Simulation summary

Task: estimate the DFT-PBEsol result for the band of the Ge-Si stretch of Si bonded to three Cl and Ge (mixed with the skeletal bend at Si bonded to three Cl and Ge; symmetric Si-Cl stretch of Cl bonded to Si; one mode per cell) at the reacting site after the step SiCl2(g) + Cl* → SiCl3* (at a surface Ge atom next to Ge) on Si(001)-(2×1) surface covered with adsorbed chlorine (lateral cell size 2.4 nm²) (remark: not checked against measurements; the product may have lower forms; rough, from few k-points).
Answer: IR intensity per cell summed over both in-plane directions 3.7 km/mol

Q: What does DFT-PBEsol give for the band of the Si-O stretch of OH bonded to Si (mixed with the motion of the slab's own bonds; bend of OH bonded to Si; the higher in wavenumber of 2 such; 2 modes per cell) at the reacting site before the step O-H* + O-SiMe2(NMe2)* → (O)2SiMe2* + HNMe2 (earlier: SiMe2(NMe2)2 binds at O-H and loses NMe2 as HNMe2) on a-SiO<sub>2</sub> (4.1 OH/nm²) (lateral cell size 1.5 nm²) (remark: not checked against measurements; one small patch, and a learned potential made the glass; rough, from few k-points)?
A: The IR intensity per cell summed over both in-plane directions is 330 km/mol.